We ran harmonic transition-state theory on RPBE//rev-vdW-DF2 on the reaction MoHCp(CO)3* → MoH(cyclo[CCHCHCHCH])(CO)3* + H* on Mo(110) precovered with 1.7 (Cp) per nm² (A = 1.75 nm²) (remark: the barrier may be too high, as the path starts above the reactants' lowest state; may be too fast, as any rise to the separated fragments isn't counted) and found that its base-10 logarithm of the reaction probability per incident gas molecule at 300 °C, if not blocked by the layer is 0.0. When the reaction HCOOH* → HCOO* + H* on Ru(10-15) precovered with 0.6 cymene per nm² (1.69 nm² cell, cymene: p-cymene) is calculated with harmonic transition-state theory on r2SCAN+rVV10//rev-vdW-DF2 (remark: the same calculation in rev-vdW-DF2 missed its lab check on clean surfaces' barriers; the search may have missed a lower arrangement of the layer; any barrier to entering the layer is left out), the base-10 logarithm of the reaction probability per incident gas molecule at 300 °C, if not blocked by the layer is 0.0. We ran harmonic transition-state theory on optB88-vdW//rev-vdW-DF2 on the reaction HCHO* → HCO* + H* on Ir(111) precovered with 1.9 (EtCp) per nm² (1.61 nm² cell) (remark: the same calculation in rev-vdW-DF2 missed its lab check on clean surfaces' barriers; any barrier to entering the layer is left out; the saddle is mainly another motion than the bond's breaking) and found that its base-10 logarithm of the reaction probability per incident gas molecule at 300 °C, if not blocked by the layer is 0.0. When the reaction Rh(acac)(cod)* → Rh(acac)* + cod* on Rh(211) precovered with 7.9 O per nm² (1.78 nm² cell, acac: acetylacetonate, cod: 1,5-cyclooctadiene) is calculated with harmonic transition-state theory on rev-vdW-DF2 (remark: this method missed its lab check on clean surfaces' barriers; the surface itself rearranges; any barrier to entering the layer is left out; DFT didn't follow the whole path; may be too fast, as any rise to the separated fragments isn't counted), the base-10 logarithm of the reaction probability per incident gas molecule at 300 °C, if not blocked by the layer is -3.3.